Computed values

ZnCdHg3S2Te3 (Pm), +0.5% biaxial strain in the (001) plane; SOGGA; theoretical bandgap energy 0.00 eV
orthorhombic ZrCoSi (No. 62), -1.2% biaxial strain in the (010) plane; r²SCAN; atomic volume 14.4 Å3/atom